DFT results

Task: estimate the r²SCAN result for CsMgVO4 in F-43m, no. 216.
Answer: volume per atom 21.2 A^3/atom

Task: estimate the r2SCAN+rVV10 result for CoRuP in P4/nmm, no. 129.
Answer: volume per atom 11.7 A^3/atom

Q: What does r²SCAN give for HfAg2Cd in Fm-3m?
A: The volume per atom is 18.6 A^3/atom.

Task: estimate the r2SCAN+D4 result for N3S4Cl in Cmcm, no. 63.
Answer: volume per atom 21.7 A^3/atom